Simulation summary

Within DD-PBE0 on HSE06 geometries, a cadmium-on-gallium substitution complexed with a zinc-on-gallium substitution in hexagonal GaN (charge 0, spin 1, about C1 symmetry, nucleus: Ga with 4 N at 1.90 to 1.95 Å, 3.36 Å from the atom with the most spin) is found to have a ⁶⁹Ga quadrupolar coupling constant CQ of 15.9 MHz and a site spin magnetisation (Voronoi-cell integration) of -0.004 electrons.